Computed values

## OCH3-functionalized (101) face of α-cristobalite SiO2 (4.9 groups/nm²), band of the Si-O stretch of O bonded to C and Si (mixed with the O-C stretch of CH3 bonded to O; motion of the slab's own bonds; 8 modes per cell), cell area 1.6 nm²
r²SCAN+rVV10 results
remark: not checked against measurements; less sure, as it couples to atoms that were held
infrared intensity (per cell, field normal to the surface): 180 km/mol